Simulation summary

| Formula | Case | Theory | Remark | Isotropic ⁷³Ge hyperfine coupling a [MHz] | Axial ⁷³Ge hyperfine coupling b (A∥ = a + 2b) [MHz] |
|---|---|---|---|---|---|
| diamond-cubic germanium | H–vacancy defect pair (H_i–V_Ge), at the measured lattice, charge -2, spin 1/2, about Cs symmetry, nucleus: Ge with 4 Ge at 2.46 to 2.54 Å, 2.54 Å from the atom with the most spin, mean of 2 alike | HSE06 | probably depends on the cell's size; sensitive to the k-mesh; the isotropic part lacks core polarization | -26.3 | -3.47 |